{"formula": "AlSrSi2", "sg": "P-3m1", "xc": "DFT (LDA)", "remark": "doubtful: it includes the strain energy of another functional's geometry", "energy of formation [eV/atom]": -0.35}
{"formula": "In4PdSb", "sg": "C2/m", "xc": "DFT-PBEsol", "density [g/cm³]": 8.000, "mean distance to the nearest neighbour [Å]": 2.844, "lattice constant a [Å]": 6.181, "lattice constant b [Å]": 11.35, "lattice constant c [Å]": 4.538, "β of the conventional cell [°]": 116.3}